Simulation summary

Task: estimate the GGA-PBE result for PtFe5Mn2 (Amm2) (remark: doubtful: it includes the strain energy of another functional's geometry).
Answer: E_form 0.08 eV per atom

Task: estimate the PET-OMAD-S+D3(BJ) (machine-learned potential) result for Cd5S2Se2Te (I-4m2).
Answer: E_form -0.50 eV per atom

Q: What does MACE-MPA-0 (machine-learned potential) give for Co11Nb5 (P4mm)?
A: The E_form is -0.06 eV per atom.

Q: What does r²SCAN give for Al2Ga5InN8 (Cm) (remark: doubtful: it includes the strain energy of another functional's geometry)?
A: The E_form is -0.76 eV per atom.

Task: estimate the r²SCAN result for a free-standing 2D crystal of MoWTe4 (remark: doubtful: it includes the strain energy of another functional's geometry).
Answer: E_form -0.19 eV per atom

Q: What does SevenNet-0 (machine-learned potential) give for seifertite (SiO2) (Pbcn)?
A: The E_form is -2.58 eV per atom.
In experiments on SiO2 (phase not stated), the formation enthalpy is -910.9 kJ/mol (298 K).

Task: estimate the SevenNet-l3i5 (machine-learned potential) result for TiSnSe4 (P-3m1) (remark: doubtful: it includes the strain energy of another functional's geometry).
Answer: E_form -0.68 eV per atom

Task: estimate the PBE+U result for Mn11Nd2EuB4 (P6/mmm).
Answer: E_form -0.07 eV per atom